Computed values

Formula; Space group; Theory; Formation energy [eV/atom]
Ni₂Pd₄Zn; C2/m, no. 12; r2SCAN; -0.14
La₂Se₂S; Cmc2₁, no. 36; r²SCAN+rVV10; -2.34
TiCrCo; Amm2, no. 38; r2SCAN; -0.05
Y₄ScPd₅; P4/mmm, no. 123; r2SCAN; -0.88
Ca₂Y₅Fe₂; Cmce, no. 64; r2SCAN; 0.11
Ba₅As₃; C2/m, no. 12; r²SCAN+rVV10; -1.23
K₂CdPo₂; Ibam, no. 72; r²SCAN+rVV10; -0.86
YbIrGe₃; I4mm, no. 107; r2SCAN; -0.58
La6CoCu2; P21/c; r2SCAN; -0.04
AgReF₆; R3̄, no. 148; r2SCAN; -2.09
NaTlIn₂Br₄; P2/m, no. 10; r²SCAN+rVV10; -0.99
GdBi2O4At; P4/mmm; r2SCAN; -2.00